First-principles data

Q: What does r2SCAN give for CoBe6B2 (P-62m)?
A: The density is 3.21 g/cm³, the cohesive energy is 4.25 eV/atom and the states at Fermi level is 0.20 per eV per atom.

Q: What does r2SCAN+U give for Fe4O5 (Cmcm)?
A: The density is 5.57 g/cm³ and the energy above competing phases is 68 meV/atom.